DFT results

ilmenite-type ZnGeO3 (space group R-3) / HSE06 / directionally averaged hole effective mass (harmonic mean): 1.990 m₀
Ni3Fe (space group P4/mmm) / HSE12s / magnetic moment per atom: 1.45 μB/atom; vs expt.: Fe0.25Ni0.75 (Pm-3m): saturation moment per atom 1.22 μB (single crystal, 300 K, atomically ordered, volume magnetization)
rhombohedral AlZnAsSe (space group R3m, no. 160), P on the Se site, 1 out of 7 / LAK / calculated largest spacing between adjacent energy levels near the Fermi level: 2.603 eV / calculated energy gap between occupied and unoccupied states: 0.000 eV
orthorhombic NbO$_{2}$I (space group Pnma, no. 62), nanosheet, 1L nanosheet / LDA (remark: doubtful: it includes the strain energy of another functional's geometry) / E$_{f}$: -2.43 eV per atom
trigonal Al$_{3}$PAsSb (space group P3m1, no. 156), +2.4% biaxial strain in the (0001) plane, indexed on the ordered cell / PBEsol / a-axis lattice constant: 4.175 Å / lattice parameter c: 9.897 Å
double perovskite La$_{2}$LiSbO$_{6}$, neutral H interstitial, 40-atom supercell, referenced to the pure elements / SevenNet-0 (machine-learned potential) / ΔE$_{f}$: 0.94 eV
brownmillerite In$_{2}$Sr$_{2}$O$_{5}$, Ti on the In site (6-fold site), 1 out of 8 / SOGGA (remark: doubtful: it includes the strain energy of another functional's geometry) / substitutional energy: -4.23 eV
monoclinic magnesium lead selenide MgPb$_{4}$Se$_{5}$(010) slab (space group C2/m, no. 12), 8.4 Å slab / HSEsol / calculated energy gap: 1.84 eV